Relaxed structures from a DFT study of an ordered monolayer of the carboxylic acid C11H5F17O2 (R-COOH → RCOO* + ½ H2, R = 1H,1H,2H,2H-perfluorodecyl) on bare WC(0001), ending in W

They can include metastable forms, forms that only their symmetry keeps from distorting, and reference structures, such as a clean host or a free molecule. Many lattices were held, and may come from another functional. Learned potentials proposed many of the starting structures, and made any amorphous part.

A slab (23 C, 17 F, 4 H, 2 O and 16 W atoms), relaxed in rev-vdW-DF2 with the first 12 atoms held:
62
Lattice="-5.0353 -2.9071 0 2.5176 -4.3607 0 0 0 42" pbc="T T F"
W -2.518 -4.361 1
W 0 -2.907 1
W -2.518 -1.454 1
W 0 0 1
C -0.839 -4.361 2.416
C -3.357 -2.907 2.416
C 1.678 -2.907 2.416
C -0.839 -1.454 2.416
W -2.518 -4.361 3.833
W 0 -2.907 3.833
W -2.518 -1.454 3.833
W 0 0 3.833
C -0.838 -4.359 5.257
C -3.355 -2.907 5.261
C 1.678 -2.907 5.257
C -0.841 -1.453 5.258
W -2.517 -4.362 6.685
W 2.515 -4.357 6.685
W 0.002 -2.905 6.682
W -2.516 -1.454 6.687
C -3.341 -5.813 8.115
C -0.845 -4.36 8.115
C -3.367 -2.907 8.136
C -0.84 -1.437 8.118
W -2.514 -4.336 9.544
W 0.008 -2.942 9.457
W -2.496 -1.443 9.511
W 2.491 -4.363 9.565
C -3.358 -3.03 11.403
H 0.004 -5.275 11.469
O -2.795 -4.263 11.565
O -4.721 -2.985 11.551
C -2.576 -1.906 12.067
H -1.546 -2.247 12.234
H -1.689 -5.38 13.232
F 0.251 -3.619 13.235
C -0.687 -5.805 13.394
C 0.223 -4.765 14.023
H -3.287 -2.31 14.071
F -1.003 -0.878 14.08
F -1.403 -3.694 15.373
C -0.197 -4.341 15.466
F 0.982 -2.267 15.519
F -0.376 -5.485 16.196
C 0.825 -3.424 16.231
F 2.025 -4.071 16.282
C 0.419 -3.067 17.709
F -0.817 -2.488 17.695
F -3.61 -3.806 17.783
F -2.361 -5.542 18.369
C -3.612 -5.003 18.437
F 0.358 -4.229 18.421
C -3.944 -4.74 19.952
F -3.107 -2.498 20.046
F -0.186 -1.359 20.045
F -1.699 -4.144 20.541
F 1.177 -3.013 20.634
C -2.99 -3.712 20.654
C -3.265 -3.49 22.179
F -4.531 -3.074 22.392
F -2.415 -2.534 22.623
F -3.047 -4.62 22.885

A slab (23 C, 17 F, 4 H, 2 O and 16 W atoms), relaxed in rev-vdW-DF2 with the first 12 atoms held:
62
Lattice="-5.0353 -2.9071 0 2.5176 -4.3607 0 0 0 42" pbc="T T F"
W -2.518 -4.361 1
W 0 -2.907 1
W -2.518 -1.454 1
W 0 0 1
C -0.839 -4.361 2.416
C -3.357 -2.907 2.416
C 1.678 -2.907 2.416
C -0.839 -1.454 2.416
W -2.518 -4.361 3.833
W 0 -2.907 3.833
W -2.518 -1.454 3.833
W 0 0 3.833
C -0.841 -4.361 5.257
C -3.356 -2.907 5.258
C 1.679 -2.908 5.259
C -0.839 -1.452 5.257
W -2.516 -7.264 6.688
W -2.52 -4.362 6.687
W 0.002 -2.905 6.685
W -2.518 -1.457 6.685
C -3.343 -5.812 8.124
C -0.857 -4.362 8.107
C -3.365 -2.922 8.132
C -0.829 -1.441 8.115
W -0.014 -2.939 9.462
W -2.501 -1.448 9.46
W 2.499 -4.362 9.552
W -2.511 -4.343 9.553
O -4.753 -3.068 11.631
O -2.79 -4.182 11.66
C -3.771 -3.61 12.251
H -0.687 -5.746 13.594
C -3.763 -3.505 13.748
H -1.861 -2.469 14.065
H 0.233 -0.484 14.087
H -3.338 -4.418 14.189
C -2.938 -2.276 14.189
F 0.049 -4.098 15.581
C -3.238 -1.977 15.647
F -2.024 -5.88 15.762
F -1.009 -1.331 16.104
C 0.219 -5.266 16.288
F -3.144 -3.13 16.39
C -0.008 -4.986 17.817
F 0.809 -2.742 17.81
F -1.291 -4.547 17.973
F 2.242 -4.37 18.306
C 0.962 -3.93 18.466
F -2.369 -1.805 18.484
F -3.51 -4.355 20.043
C 0.709 -3.693 20.004
F -0.572 -3.249 20.166
F -2.073 -5.985 20.519
C -3.361 -5.556 20.675
F 0.856 -4.883 20.654
C -3.607 -5.335 22.209
F -2.753 -3.082 22.307
F 0.152 -1.986 22.401
F -1.369 -4.709 22.836
C -2.654 -4.296 22.889
F 1.595 -3.611 22.869
F -3.016 -4.182 24.188

A slab (12 C and 16 W atoms), relaxed in rev-vdW-DF2 with the first 12 atoms held:
28
Lattice="-5.0353 -2.9071 0 2.5176 -4.3607 0 0 0 42" pbc="T T F"
W -2.518 -4.361 1
W 0 -2.907 1
W -2.518 -1.454 1
W 0 0 1
C -0.839 -4.361 2.416
C -3.357 -2.907 2.416
C 1.678 -2.907 2.416
C -0.839 -1.454 2.416
W -2.518 -4.361 3.833
W 0 -2.907 3.833
W -2.518 -1.454 3.833
W 0 0 3.833
C -0.84 -4.36 5.262
C -3.357 -2.907 5.262
C 1.677 -2.906 5.262
C -0.84 -1.452 5.262
W -2.517 -4.361 6.686
W -5.035 -2.907 6.686
W 0 -2.907 6.687
W -2.517 -1.454 6.686
C -3.355 -5.815 8.127
C -0.838 -4.362 8.127
C -3.356 -2.909 8.128
C -0.838 -1.456 8.127
W -2.516 -4.362 9.49
W 0.001 -2.907 9.489
W -2.518 -1.454 9.489
W 0 -0.002 9.49

A slab (26 C, 17 F, 4 H, 2 O and 20 W atoms), relaxed in rev-vdW-DF2 with the first 15 atoms held:
69
Lattice="-5.0353 -5.8142 0 2.5176 -4.3607 0 0 0 42" pbc="T T F"
W -2.518 -7.268 1
W 0 -5.814 1
W -2.518 -4.361 1
W 0 -2.907 1
W 0 0 1
C -0.839 -7.268 2.416
C -3.357 -5.814 2.416
C -0.839 -4.361 2.416
C 1.678 -2.907 2.416
C -0.839 -1.454 2.416
W -2.518 -7.268 3.833
W 0 -5.814 3.833
W -2.518 -4.361 3.833
W 0 -2.907 3.833
W 0 0 3.833
C -3.356 -8.721 5.259
C -0.84 -7.266 5.258
C -3.358 -5.813 5.258
C -0.837 -4.361 5.257
C -0.839 -1.453 5.262
W -2.52 -10.17 6.687
W -2.524 -7.268 6.681
W 0.003 -5.812 6.683
W -2.516 -4.363 6.677
W 0.002 -2.907 6.684
C -0.847 -7.26 8.109
C -3.375 -5.817 8.116
C -0.824 -4.353 8.112
C 1.67 -2.916 8.126
C -0.827 -1.448 8.141
W -2.52 -4.376 9.449
W -2.475 -7.268 9.478
W -0.024 -5.825 9.505
W -5.016 -5.792 9.578
W -0.044 -2.912 9.56
H -0.545 -5.55 11.43
C -0.787 -1.521 11.376
O -0.045 -0.365 11.537
O -0.075 -2.681 11.569
C 0.377 -5.808 12.085
H -2.443 -3.606 12.311
F -2.321 -6.961 12.429
H 0.406 -4.891 12.698
C 0.022 -7.041 12.913
C -1.387 -6.911 13.463
H -1.79 -2.784 13.752
F -1.723 -9.216 13.866
F -1.545 -5.679 14.07
F 0.91 -1.917 14.229
C -1.767 -8.009 14.502
C -3.167 -7.861 15.192
F 1.196 -4.33 15.299
F -0.805 -7.98 15.479
F -3.145 -6.732 15.958
C 1.47 -3.261 16.109
F -0.8 -2.53 16.245
F -2.511 -9.38 16.918
F -0.796 -5.152 16.878
C 0.22 -3 17.026
C -0.297 -4.27 17.792
F 0.554 -2.051 17.942
F -2.479 -3.404 18.222
F 0.758 -4.845 18.442
F -2.483 -6.14 18.743
C -1.415 -3.984 18.852
C -1.955 -5.246 19.604
F -0.939 -3.135 19.806
F -0.976 -5.842 20.317
F -2.926 -4.844 20.457

A slab (26 C, 17 F, 4 H, 2 O and 20 W atoms), relaxed in rev-vdW-DF2 with the first 15 atoms held:
69
Lattice="-5.0353 -5.8142 0 2.5176 -4.3607 0 0 0 42" pbc="T T F"
W -2.518 -7.268 1
W 0 -5.814 1
W -2.518 -4.361 1
W 0 -2.907 1
W 0 0 1
C -0.839 -7.268 2.416
C -3.357 -5.814 2.416
C -0.839 -4.361 2.416
C 1.678 -2.907 2.416
C -0.839 -1.454 2.416
W -2.518 -7.268 3.833
W 0 -5.814 3.833
W -2.518 -4.361 3.833
W 0 -2.907 3.833
W 0 0 3.833
C -0.839 -7.267 5.262
C -3.356 -5.814 5.257
C -0.839 -4.361 5.259
C 1.677 -2.905 5.257
C -0.84 -1.453 5.258
W -2.515 -7.266 6.682
W -0.002 -5.809 6.687
W -2.515 -4.36 6.684
W -0.007 -2.908 6.681
W 0.001 -0.003 6.676
C -0.826 -7.262 8.141
C -3.341 -5.804 8.11
C -0.847 -4.369 8.13
C 1.668 -2.9 8.108
C -0.856 -1.462 8.119
W -0.003 -0.016 9.444
W -2.542 -7.279 9.5
W 0.042 -2.909 9.488
W 0.015 -5.795 9.578
W -2.564 -4.365 9.561
C -0.834 -7.341 11.369
H -3.099 -6.918 11.369
O -0.094 -6.185 11.542
O -2.65 -4.144 11.579
C -2.207 -7.257 12.042
F 0.111 -2.89 12.08
H -2.504 -9.42 12.252
H -2.172 -6.354 12.675
C -2.648 -8.491 12.829
C 0.916 -2.575 13.193
F 0.593 -1.278 13.527
H -2.044 -8.579 13.745
F 0.603 -4.792 13.965
C 0.339 -3.503 14.315
F -1.018 -3.326 14.346
F -2.805 -9.302 15.781
C 0.879 -3.24 15.764
F 0.676 -1.927 16.071
F 0.32 -5.436 16.513
C 0.213 -4.126 16.877
F -1.11 -3.797 16.966
F 2.098 -4.525 18.293
C 0.857 -3.955 18.303
F 0.987 -2.625 18.574
F -0.324 -5.884 19.077
C 0.016 -4.616 19.453
F -1.128 -3.893 19.634
F -0.777 -1.286 20.744
C 0.772 -4.692 20.823
F 1.362 -3.489 21.087
F -0.883 -6.146 21.783
C -0.142 -5.045 22.044
F -0.969 -4.021 22.345
F 0.644 -5.292 23.115

A slab (26 C, 17 F, 4 H, 2 O and 20 W atoms), relaxed in rev-vdW-DF2 with the first 15 atoms held:
69
Lattice="-5.0353 -5.8142 0 2.5176 -4.3607 0 0 0 42" pbc="T T F"
W -2.518 -7.268 1
W 0 -5.814 1
W -2.518 -4.361 1
W 0 -2.907 1
W 0 0 1
C -0.839 -7.268 2.416
C -3.357 -5.814 2.416
C -0.839 -4.361 2.416
C 1.678 -2.907 2.416
C -0.839 -1.454 2.416
W -2.518 -7.268 3.833
W 0 -5.814 3.833
W -2.518 -4.361 3.833
W 0 -2.907 3.833
W 0 0 3.833
C -0.839 -7.268 5.262
C -3.355 -5.814 5.257
C -0.839 -4.361 5.258
C 1.678 -2.905 5.257
C -0.84 -1.453 5.257
W -2.514 -7.267 6.684
W -5.033 -5.816 6.677
W -0.003 -5.81 6.686
W -2.516 -4.361 6.685
W -0.007 -2.907 6.68
C -0.827 -7.264 8.144
C -3.341 -5.807 8.114
C -0.85 -4.373 8.124
C 1.673 -2.901 8.11
C -0.858 -1.454 8.115
W -2.541 -7.278 9.509
W 0.041 -2.909 9.468
W -0.003 -0.017 9.452
W 0.025 -5.794 9.579
W -2.561 -4.37 9.561
C -0.769 -7.346 11.386
H -3.032 -6.957 11.431
O 0.003 -6.208 11.532
O -2.6 -4.156 11.577
C -2.118 -7.228 12.091
H -2.71 -9.324 12.319
H -2.064 -6.299 12.685
F 0.258 -1.843 12.775
C -2.53 -8.427 12.941
F 0.132 -4.362 13.593
H -1.751 -8.672 13.676
C 1.224 -2.272 13.679
F -3.588 -7.032 14.546
C 0.615 -3.453 14.494
F -1.348 -2.196 14.819
F -2.508 -4.356 15.169
F 1.628 -4.015 15.221
C -0.528 -3.054 15.478
F -0.734 -5.401 15.964
C -1.43 -4.237 16.007
F 0.042 -2.418 16.547
F -1.771 -8.77 17.218
F -2.979 -6.201 17.315
C -1.951 -4.046 17.48
F -2.319 -2.749 17.674
C -3.187 -4.95 17.819
F -0.93 -4.354 18.334
F -0.201 -0.852 18.965
C -3.474 -5.083 19.353
F 1.723 -3.146 19.435
C -2.406 -9.928 19.69
F -2.599 -5.981 19.885
F -3.291 -3.874 19.962
F -4.987 -5.879 21.003

A slab (29 C, 17 F, 4 H, 2 O and 24 W atoms), relaxed in rev-vdW-DF2 with the first 18 atoms held:
76
Lattice="-5.0353 5.8142 0 -5.0353 -2.9071 0 0 0 42" pbc="T T F"
W -2.518 -1.453 1
W -5.035 0 1
W 0 0 1
W -7.553 1.454 1
W -2.518 1.454 1
W -5.035 2.907 1
C -5.875 -1.453 2.416
C -3.357 0 2.416
C -5.875 1.454 2.416
C -8.392 2.907 2.416
C -3.357 2.907 2.416
C -5.875 4.361 2.416
W -2.518 -1.453 3.833
W -5.035 0 3.833
W 0 0 3.833
W -7.553 1.454 3.833
W -2.518 1.454 3.833
W -5.035 2.907 3.833
C -5.872 -1.453 5.257
C -3.355 -0.002 5.256
C -5.875 1.454 5.259
C -8.391 2.908 5.259
C -3.357 2.908 5.259
C -5.874 4.362 5.264
W -5.034 -2.905 6.688
W -5.035 -0.002 6.682
W -7.557 1.458 6.687
W -2.516 1.453 6.679
W -5.036 2.906 6.688
W -7.552 4.359 6.69
C -5.864 -1.459 8.111
C -3.356 -0.008 8.111
C -5.871 1.46 8.114
C -8.409 2.914 8.133
C -3.374 2.908 8.112
C -5.864 4.363 8.15
W -2.534 -1.433 9.516
W -5.04 0.002 9.479
W -7.529 1.423 9.476
W -2.512 1.477 9.453
W -5.048 -2.884 9.574
W -5.039 2.887 9.582
H -3.143 -1.669 11.412
C -5.896 4.454 11.388
O -5.198 3.272 11.549
O -5.142 5.578 11.591
C -7.264 4.42 12.076
F -4.916 -0.194 12.25
H -2.473 0.78 12.259
H -7.264 3.526 12.719
C -2.595 -0.137 12.866
C -4.032 -0.23 13.34
F -6.685 1.246 13.487
H -1.934 -0.039 13.745
F -4.112 2.102 13.809
F -4.248 -1.436 13.965
C -4.476 0.894 14.327
C -6.018 0.92 14.635
F -6.397 -0.335 15.019
F -8.748 1.874 15.035
F -6.254 3.2 15.23
F -3.782 0.696 15.492
C -6.467 1.946 15.739
C -7.977 1.802 16.159
F -0.625 0.203 16.319
F -3.144 -1.688 16.728
F -3.11 3.482 16.734
F -5.71 1.788 16.86
C -8.478 2.879 17.191
C -4.984 5.735 17.471
F -5.324 4.482 17.892
F -5.183 -0.709 18.228
F -7.822 2.679 18.373
C -5.497 -1.981 18.555
F -1.81 0.818 18.623
F -4.979 -2.266 19.768

A slab (18 C and 24 W atoms), relaxed in rev-vdW-DF2 with the first 18 atoms held:
42
Lattice="-5.0353 5.8142 0 -5.0353 -2.9071 0 0 0 42" pbc="T T F"
W -2.518 -1.454 1
W -5.035 0 1
W 0 0 1
W -7.553 1.454 1
W -2.518 1.454 1
W -5.035 2.907 1
C -5.874 -1.454 2.416
C -3.357 0 2.416
C -5.874 1.454 2.416
C -8.392 2.907 2.416
C -3.357 2.907 2.416
C -5.874 4.361 2.416
W -2.518 -1.454 3.833
W -5.035 0 3.833
W 0 0 3.833
W -7.553 1.454 3.833
W -2.518 1.454 3.833
W -5.035 2.907 3.833
C -5.873 -1.453 5.262
C -3.356 0.001 5.262
C -5.874 1.454 5.262
C -8.392 2.908 5.262
C -3.357 2.908 5.262
C -5.874 4.361 5.262
W -2.518 -1.454 6.687
W -5.035 0 6.687
W 0 0 6.687
W -7.553 1.454 6.687
W -2.517 1.454 6.687
W -5.035 2.907 6.687
C -5.874 -1.454 8.128
C -3.356 -0.001 8.128
C -5.873 1.453 8.128
C -8.392 2.907 8.128
C -3.356 2.907 8.128
C -5.874 4.36 8.128
W -2.518 -1.454 9.491
W -5.036 0 9.491
W -0.001 0 9.49
W -7.553 1.453 9.491
W -2.518 1.453 9.491
W -5.035 2.907 9.491

A slab (29 C, 17 F, 4 H, 2 O and 24 W atoms), relaxed in rev-vdW-DF2 with the first 18 atoms held:
76
Lattice="-7.5529 -4.3607 0 2.5176 -4.3607 0 0 0 42" pbc="T T F"
W -5.035 -5.814 1
W -2.518 -4.361 1
W -5.035 -2.907 1
W 0 -2.907 1
W -2.518 -1.454 1
W 0 0 1
C -3.357 -5.814 2.416
C -5.875 -4.361 2.416
C -0.839 -4.361 2.416
C -3.357 -2.907 2.416
C 1.678 -2.907 2.416
C -0.839 -1.454 2.416
W -5.035 -5.814 3.833
W -2.518 -4.361 3.833
W -5.035 -2.907 3.833
W 0 -2.907 3.833
W -2.518 -1.454 3.833
W 0 0 3.833
C -3.355 -5.815 5.26
C -5.872 -4.359 5.256
C -0.84 -4.362 5.261
C -3.356 -2.91 5.262
C 1.678 -2.906 5.255
C -0.841 -1.455 5.256
W -5.034 -5.814 6.681
W -2.517 -4.362 6.693
W 2.517 -4.359 6.675
W -5.028 -2.906 6.686
W -0.005 -2.909 6.68
W -2.519 -1.456 6.686
C -3.354 -5.811 8.133
C -5.869 -4.358 8.107
C -0.84 -4.37 8.132
C -3.335 -2.918 8.148
C 1.664 -2.898 8.107
C -0.846 -1.462 8.108
W -5.023 -8.706 9.443
W -2.55 -7.286 9.474
W -5.055 -5.824 9.486
W -0.004 -2.899 9.507
W 0.044 -5.768 9.551
W -2.525 -4.401 9.586
H 0.479 -3.164 11.426
C -1.804 -2.85 11.404
O -2.537 -4.003 11.553
O -2.537 -1.707 11.56
C -0.434 -2.87 12.082
H -0.156 -0.703 12.135
F -5.28 -6.173 12.262
H -0.433 -3.744 12.756
C -0.062 -1.576 12.81
F -5.637 -3.714 13.203
C -6.186 -6.004 13.319
H -0.731 -1.41 13.668
F -3.43 -5.481 14.046
C -5.712 -4.742 14.102
F 1.525 -2.751 14.122
F -3.381 -2.786 14.3
C -4.347 -4.894 14.864
F -6.668 -4.443 15.035
C -3.731 -3.542 15.381
F -1.467 -4.261 15.507
F -4.581 -5.712 15.934
F -1.762 -1.444 15.929
F -4.685 -2.882 16.104
C -2.455 -3.715 16.284
F 0.435 -2.738 16.672
C -1.906 -2.384 16.914
F -2.74 -4.562 17.311
C -0.517 -2.529 17.625
F -0.084 -0.161 17.732
F -2.815 -1.938 17.826
F -0.544 -3.598 18.472
C -0.066 -1.291 18.472
F -6.353 -5.872 18.896
F -0.859 -1.125 19.551

A slab (29 C, 17 F, 4 H, 2 O and 24 W atoms), relaxed in rev-vdW-DF2 with the first 18 atoms held:
76
Lattice="-7.5529 -4.3607 0 2.5176 -4.3607 0 0 0 42" pbc="T T F"
W -5.035 -5.814 1
W -2.518 -4.361 1
W -5.035 -2.907 1
W 0 -2.907 1
W -2.518 -1.454 1
W 0 0 1
C -3.357 -5.814 2.416
C -5.875 -4.361 2.416
C -0.839 -4.361 2.416
C -3.357 -2.907 2.416
C 1.678 -2.907 2.416
C -0.839 -1.454 2.416
W -5.035 -5.814 3.833
W -2.518 -4.361 3.833
W -5.035 -2.907 3.833
W 0 -2.907 3.833
W -2.518 -1.454 3.833
W 0 0 3.833
C -5.873 -7.268 5.26
C -3.358 -5.816 5.259
C -5.874 -4.363 5.26
C -0.838 -4.361 5.255
C -3.357 -2.908 5.256
C -0.836 -1.453 5.257
W -2.522 -7.27 6.686
W -5.037 -5.814 6.691
W -7.55 -4.359 6.689
W -2.52 -4.364 6.679
W 0.005 -2.906 6.683
W -2.515 -1.454 6.678
C -5.859 -7.269 8.14
C -3.372 -5.821 8.128
C -5.879 -4.375 8.134
C -0.839 -4.36 8.104
C -3.358 -2.908 8.108
C -0.83 -1.435 8.115
W -0.01 -5.818 9.472
W -2.505 -4.362 9.474
W -4.995 -2.907 9.475
W -0.033 -2.914 9.458
W -5.026 -5.809 9.562
W 2.507 -4.358 9.557
O -5.141 -6.152 11.645
O -5.088 -8.407 11.652
C -5.252 -7.281 12.239
H -0.084 -2.228 12.699
F 0.061 -5.049 12.889
F -1.798 -3.843 13.085
C -0.552 -4.064 13.638
C 0.235 -2.761 13.615
C -5.773 -7.258 13.652
F -1.696 -6.701 14.224
H -5.36 -6.374 14.156
H 2.097 -3.8 14.192
H -0.112 -2.146 14.457
F -3.119 -5.127 14.891
C -0.785 -4.667 15.069
C -1.928 -5.74 15.166
F 0.393 -5.239 15.49
F -5.767 -3.96 15.693
F -1.084 -3.647 15.929
F -4.453 -6.637 16.506
C -2.068 -6.439 16.572
C -3.325 -7.383 16.689
F -3.469 -2.82 16.809
F 0.497 -1.37 17.182
F -2.171 -5.476 17.535
F 1.699 -4.067 17.842
C -7.224 -4.751 18.12
C -6 -3.767 18.065
F -4.869 -4.483 18.325
F -3.646 -7.192 19.046
F -0.923 -1.968 19.359
C 0.111 -1.105 19.495
F -6.346 -6.161 19.865
F -0.193 -0.214 20.462

A slab (29 C, 17 F, 4 H, 2 O and 24 W atoms), relaxed in rev-vdW-DF2 with the first 18 atoms held:
76
Lattice="-7.5529 -4.3607 0 2.5176 -4.3607 0 0 0 42" pbc="T T F"
W -5.035 -5.814 1
W -2.518 -4.361 1
W -5.035 -2.907 1
W 0 -2.907 1
W -2.518 -1.454 1
W 0 0 1
C -3.357 -5.814 2.416
C -5.875 -4.361 2.416
C -0.839 -4.361 2.416
C -3.357 -2.907 2.416
C 1.678 -2.907 2.416
C -0.839 -1.454 2.416
W -5.035 -5.814 3.833
W -2.518 -4.361 3.833
W -5.035 -2.907 3.833
W 0 -2.907 3.833
W -2.518 -1.454 3.833
W 0 0 3.833
C -5.873 -7.268 5.256
C -3.355 -5.815 5.26
C -5.872 -4.36 5.258
C -0.842 -4.363 5.258
C -3.357 -2.908 5.26
C -0.84 -1.454 5.255
W -2.517 -7.266 6.692
W -5.031 -5.811 6.685
W -7.549 -4.361 6.678
W -2.521 -4.362 6.691
W -0.001 -2.91 6.677
W -2.522 -1.457 6.684
C -5.87 -7.266 8.105
C -3.341 -5.815 8.135
C -5.86 -4.351 8.125
C -0.861 -4.36 8.117
C -3.365 -2.921 8.144
C -0.84 -1.454 8.105
W -5.056 -5.848 9.474
W 0.022 -5.785 9.461
W 0.014 -2.901 9.467
W -0.003 -0.011 9.471
W -2.532 -7.275 9.563
W -2.516 -4.347 9.562
O -4.719 -2.998 11.644
O -2.753 -4.104 11.667
C -3.653 -3.387 12.236
H -0.401 -5.302 12.406
H -1.479 -1.954 12.716
F 0.792 -3.204 12.848
C -2.409 -1.569 13.165
F 0.028 -0.168 13.2
C -3.321 -2.748 13.56
C 1.483 -3.915 13.809
F -4.942 -6.236 13.925
H -1.723 -6.749 14.038
H -2.79 -3.446 14.221
C 0.483 -5.009 14.305
C -5.501 -7.165 14.767
F -0.633 -4.36 14.805
F -5.901 -3.821 15.196
F 1.002 -2.235 15.421
F -1.481 -1.341 15.355
F -3.32 -5.422 15.695
C -4.414 -7.549 15.832
C -3.823 -6.309 16.607
F -4.969 -8.395 16.743
F -4.139 -2.82 16.92
F -4.84 -5.717 17.296
F -1.71 -4.442 17.511
C -2.666 -6.639 17.618
C -2.12 -5.392 18.399
F -3.119 -7.547 18.527
F -2.349 -1.741 18.652
F -3.124 -4.883 19.172
C -0.907 -5.676 19.348
F -0.587 -4.518 19.971
F -3.742 -2.236 20.283
